Computed values

Formula; Case; Method; Remark; Bond length of the newly formed Cl–Al bond in the product state [Å]
α-AlF3(01-12) with one extra AlF3 formula unit; ligand transfer F* + AlCl3 → Cl* + AlFCl2, which hands Cl to the added Al atom (originally bonded to 5 F), lateral cell area of 1.92 nm²; r2SCAN+rVV10; -; 2.06
amorphous AlOF; ligand transfer F* + GaCl3 → Cl* + GaFCl2, which hands Cl to a top Al atom (originally bonded to 4 F and 2 O), 1.39 nm² cell; r2SCAN+rVV10; "one site of one small amorphous model; the starting site has a lower form"; 2.60